{"compound": "Cs₂AsBrCl₆", "space_group": "#225", "method": "HSE06 hybrid DFT", "theoretical direct gap E_g^dir [eV]": 1.07, "theoretical energy gap including spin-orbit interaction [eV]": 0.43, "theoretical smallest same-k valence-to-conduction gap with SOC [eV]": 0.99}